Simulation summary

Crystal & Symmetry & Case & Method & Remark & Defect formation energy [eV] \\
\hline
ZrTaC2 & P3m1 & neutral Zr-on-Ta antisite (site 1 of 3), 36-atom cell, from the pure elements & hybrid DFT (HSE06) & doubtful: it includes the strain energy of another functional's geometry & -0.67 \\
intermetallic Au$_5$Ag$_4$Zn$_4$ & P$\bar{1}$ & neutral antisite silver on the gold sublattice (next to 3 Ag, 4 Au and 5 Zn), vs. pure elements, 26 atoms/cell & MACE-MPA-0 (machine-learned potential) & - & 0.20 \\